DFT results

The (001) facet of AuTa2W [P4/nmm] (slab: large) was studied in RPBE, where its RPBE E_ad(COOH) equals 0.09 eV, its RPBE E_ad(HCOO) equals -0.33 eV and its E_ads(COOH) − E_ads(HCOO) (RPBE) equals 0.43 eV.
The (001) surface of Nb2AlSiAs2 [P-4m2] (slab: large) was studied in RPBE, where its RPBE E_ad(COOH) equals -0.07 eV, its RPBE E_ad(HCOO) equals -0.40 eV and its E_ads(COOH) − E_ads(HCOO) (RPBE) equals 0.34 eV.
The (010) facet of AgBi3 [Imm2] was studied in RPBE, where its RPBE E_ad(COOH) equals 0.29 eV, its RPBE E_ad(HCOO) equals -0.11 eV and its E_ads(COOH) − E_ads(HCOO) (RPBE) equals 0.40 eV.
Within RPBE, the (031) facet of Bi11InPd6 [Pmm2] is found to have a RPBE E_ad(COOH) of 0.06 eV, a RPBE E_ad(HCOO) of -0.77 eV and an E_ads(COOH) − E_ads(HCOO) (RPBE) of 0.84 eV.